{"formula": "F migration along a Σ3 [1-10](112) symmetric tilt boundary of bcc-W", "xc": "RPBE", "remark": "the same calculation in r2SCAN missed its lab check", "energy change on segregation from the lowest-energy site in bulk W (negative if energetically favourable) [eV]": -1.04}